LDA+SOC predicts that Fe at the Cu position in cubic Cu3AsS4 [P-43m] (substitution level 1/12) has a density of states within about 0.4 eV of the Fermi level of 0.388 states/eV per atom, a net spin moment of the cell of 3.603 μB, a largest spin moment on one atom of 2.815 μB and a largest orbital moment on one atom, in size of 0.042 μB.

GGA-PBEsol gives W at the Ti position in cubic Ti3Cu [Pm-3m] (substitution level 1/24) a density of states within about 0.4 eV of the Fermi level of 1.393 states/eV per atom.

TASK gives Au substituting for Ni in Pd2Ni2GeSi [P4mm] (1 in 8) a density of states within about 0.4 eV of the Fermi level of 0.277 states/eV per atom.

r²SCAN gives monoclinic SnGe [Cm] a density of states within about 0.4 eV of the Fermi level of 0.081 states/eV per atom.

HSE predicts that orthorhombic Ti5WRu6 [Immm] has a density of states within about 0.4 eV of the Fermi level of 0.377 states/eV per atom.

DFT-LDA gives orthorhombic Ti5VN3 [Cmmm] a density of states within about 0.4 eV of the Fermi level of 0.567 states/eV per atom.

GGA-PBEsol predicts that Bi at the Al position in purple plague (AuAl2) (substitution level 1/32) has a density of states within about 0.4 eV of the Fermi level of 0.318 states/eV per atom.

HSE12s gives a neutral Al monovacancy (site 1 of 3) in tetragonal Ba2Ag3ZnAl4 [P-4m2] (30-atom supercell) a density of states within about 0.4 eV of the Fermi level of 0.527 states/eV per atom.

r²SCAN predicts that a neutral Sc monovacancy (15-fold site) in hexagonal Sc5As3 [P6_3/mcm] (48-atom supercell) has a density of states within about 0.4 eV of the Fermi level of 0.722 states/eV per atom.

r²SCAN predicts that O substituting for N (site 3 of 6) in Ta3Nb4CN6 [I4mm] (3.33% O) has a density of states within about 0.4 eV of the Fermi level of 0.367 states/eV per atom.

r²SCAN gives orthorhombic LaAu2ZnGa [F222] a density of states within about 0.4 eV of the Fermi level of 0.568 states/eV per atom, a shear modulus (Hill average) of 15.14 GPa, a Young's modulus (Hill average) of 43.18 GPa, a Poisson's ratio (Hill average) of 0.426, a longitudinal speed of sound in a polycrystal of 3.344 km/s and a transverse speed of sound in a polycrystal of 1.197 km/s.

GGA-PBEsol predicts that Ni at the Cu position (site 2 of 2) in hexagonal Y2Cu2Te [P-6m2] (substitution level 1/12) has a density of states within about 0.4 eV of the Fermi level of 0.635 states/eV per atom.

HSE predicts that Cl at the N position (site 3 of 3) in trigonal TaNbCN [P3m1] (substitution level 1/12) has a density of states within about 0.4 eV of the Fermi level of 0.287 states/eV per atom.

TM predicts that a neutral Cu-on-Ru antisite (site 2 of 2) in tetragonal Ru2Ni3CuAl6 [P4mm] (48-atom supercell) has a density of states within about 0.4 eV of the Fermi level of 0.373 states/eV per atom.

HSE predicts that orthorhombic Sr7CaSb2As2 [Immm] (near pair) has a density of states within about 0.4 eV of the Fermi level of 0.414 states/eV per atom.

HSEsol gives a neutral Sn-on-Fe antisite (next to 12 Fe and 2 Sn) in Fe5Sn [P-3m1] (36-atom cell) a density of states within about 0.4 eV of the Fermi level of 0.310 states/eV per atom, a spin polarisation near the Fermi level of -18.01 %, a net spin moment of the cell of 79.84 μB and a largest spin moment on one atom of 3.022 μB.

HSE gives Ge at the As position in tetragonal BaCu6As2 [P4/mmm] (with 12.5% germanium) a density of states within about 0.4 eV of the Fermi level of 0.201 states/eV per atom.

rev-vdW-DF2 gives tetragonal CuNiO2 [I4_122] a density of states within about 0.4 eV of the Fermi level of 0.563 states/eV per atom.

N12 gives tetragonal CuCd6InO8 [P-42m] a density of states within about 0.4 eV of the Fermi level of 0.301 states/eV per atom, a spin polarisation near the Fermi level of -26.16 % and a largest spin moment on one atom of 0.210 μB.

TM predicts that orthorhombic Sr4PtPd5P6 [Immm] has a density of states within about 0.4 eV of the Fermi level of 0.369 states/eV per atom.

GGA-PBEsol predicts that orthorhombic Ca2IrNi4Sb3 [C222] has a density of states within about 0.4 eV of the Fermi level of 0.832 states/eV per atom.

GGA-PBEsol gives Co at the Ir position in rhombohedral LaIrAl2 [R3m] (substitution level 1/16) a density of states within about 0.4 eV of the Fermi level of 0.669 states/eV per atom.

BLYP gives a neutral Sb monovacancy (8-fold site) in tetragonal Hf2SnSb3 [P-4m2] (24-atom supercell) a density of states within about 0.4 eV of the Fermi level of 0.443 states/eV per atom.

r²SCAN predicts that Te at the P position (site 2 of 6) in monoclinic WMo3P6As2 [Cm] (substitution level 1/18) has a density of states within about 0.4 eV of the Fermi level of 0.175 states/eV per atom.

BEEF-vdW predicts that Se at the Te position (6-fold site) in hexagonal Nb3Te4 [P6_3/m] (substitution level 1/16) has a density of states within about 0.4 eV of the Fermi level of 0.452 states/eV per atom.

r²SCAN gives orthorhombic HfPdGe [Cmc2_1] a density of states within about 0.4 eV of the Fermi level of 0.234 states/eV per atom.

HSE predicts that a neutral Cu monovacancy (next to 4 Ag and 8 Cu) in tetragonal PtAgCu6 [P4/mmm] (32-atom supercell) has a density of states within about 0.4 eV of the Fermi level of 0.196 states/eV per atom.

rVV10 predicts that Te substituting for Se in a sheet of Ta2BSe2 (1 in 14) has a density of states within about 0.4 eV of the Fermi level of 0.353 states/eV per atom.

GGA-PBEsol gives a neutral La monovacancy in tetragonal La2Ni4GeSi3 [P-4m2] (30-atom supercell) a density of states within about 0.4 eV of the Fermi level of 0.625 states/eV per atom.

GGA-PBEsol gives Au at the Ni position (site 2 of 4) in orthorhombic IrNi2CuAl4 [Pmm2] (with 25% gold) a density of states within about 0.4 eV of the Fermi level of 0.297 states/eV per atom.

optB86b-vdW predicts that Ge2MnTe4 [R-3m] has a density of states within about 0.4 eV of the Fermi level of 0.469 states/eV per atom, a spin polarisation near the Fermi level of 22.37 % and a largest spin moment on one atom of 3.427 μB.

HSE gives P at the Ge position (site 2 of 3) in monoclinic Sn2Ge3 [C2/m] (substitution level 1/18) a density of states within about 0.4 eV of the Fermi level of 0.132 states/eV per atom.